First-principles data

Compound	Space group	Case	Theory	Result	expt.
MgZrN2	R-3m	(11-20) slab, slab thickness = 9.7 Å	PBEsol	theoretical bandgap energy 1.31 eV	-
LaAgAl3	I4mm	(1 0 0) slab, slab thickness = 6.6 Å	LDA	mean density of states in a window of roughly ±0.2 eV centred on EF 0.573 states/eV per atom	-
2H-SnS2	-	two-dimensional (2D) nanosheet, 3-layer	PBE+D3	EA 5.38 eV	SnS2 (P-3m1): electron affinity 4.24 eV
MgCdTe2	I-42d	(1 1 0) slab, slab thickness = 11.4 Å	LDA	EA 3.97 eV	-